Calculated properties

Cd1 O2 Sr1 (R-3m, no. 166) by DD-r2SCANH with spin-orbit coupling → calculated band gap 4.08 eV